Formula & System & Theory & Remark & ΔE_ads relative to the clean surface (positive = weaker adsorption) [eV] \\
\hline
SiH2CH3 on Ni/Si-terminated NiSi(111) + 1.9 dmap/nm² precoverage & 1.54 nm² cell, dmap: 1-dimethylamino-2-propoxide & RPBE//rev-vdW-DF2 & the same calculation in rev-vdW-DF2 missed its lab check on clean surfaces; the layer has a lower arrangement that the search missed; the clean surface's cell may differ in width & 0.00 \\
Zn(C2H5)2 adsorbed on the Mo(110) surface precovered with 5.3 × 10^14 Br atoms/cm² & 1.12 nm² cell & rev-vdW-DF2 & this method missed its lab check on clean surfaces; the layer rearranges into a higher form than its reference, and a lower one may exist; an adsorbed state may be short-lived; it may split as it lands & 0.53 \\